Simulation summary

compound & space group & case & functional & D(E) averaged from about 0.2 eV below to about 0.2 eV above EF [states/eV per atom] \\
\hline
Ag2H2F5 & Immm & (010) surface, 9.6 Å film & r2SCAN meta-GGA & 0.563 \\